Formula	Space group	System	measured	Theory	Remark	Result
trigonal InGaAlN₃	P3m1	biaxially strained by -0.75% in the (0001) plane	-	DFT (PBE)	-	atomic volume 12.6 Å³ per atom
hexagonal BaAlSi	P6̄m2	(0001)-plane biaxial strain: -1.5%, cell clamped out of plane	-	DFT (PBEsol)	without LO-TO splitting	maximum zone-center phonon frequency (no LO-TO splitting) 444 cm^-1
AlB2-type ScB2	P6/mmm	-	-	DFT (PBEsol)	without LO-TO splitting	maximum zone-center phonon frequency (no LO-TO splitting) 779 cm^-1
tetragonal Co₂Pt₃Si₁₀	I4/mmm	-	-	DFT (r2SCAN)	-	DOS within ~0.4 eV of E_F 0.169 states/eV per atom
HgSbS2	R-3m	on the lattice of AuSbS2	-	DFT (PBE)	-	mean nearest-neighbour distance 2.740 angstrom; mean Hg-site bond distance (CN = 6) 2.797 angstrom
trigonal ordered Ge₀.₆₂₅Si₀.₃₇₅	P3m1	-	-	Tersoff (force field)	-	atomic volume 21.6 Å³ per atom
CsBiO2	C2/c	-	-	PET-OMAD-S (machine-learned potential)	without LO-TO splitting	maximum zone-center phonon frequency (no LO-TO splitting) 532 cm^-1
trigonal Sc₃YIn₂Ga₃P₉	P31m	-	-	DFT (PBEsol)	-	atomic volume 18.7 Å³ per atom
cubic TaCo₂	Fd3̄m	using the TaV₂ cell parameters	-	DFT (r2SCAN)	-	DOS within ~0.2 eV of E_F 1.306 states/eV per atom; near-E_F spin polarization -20.44 %; largest on-site spin moment 1.852 μB
rhombohedral ordered MgGe₀.₅Si₀.₅O₃	R3	biaxially strained by -1.2% in the (0001) plane	-	DFT (PBEsol)	-	strain perpendicular to the (0001) plane 0.630 %
alpha-CTa2	P-3m1	-	band gap = 0 eV (a metal, no gap)	DFT (PBE)	-	calculated bandgap energy 0.00 eV
rhombohedral AlNb₃	R3̄m	-	-	DFT (PBEsol)	-	atomic volume 17.0 Å³ per atom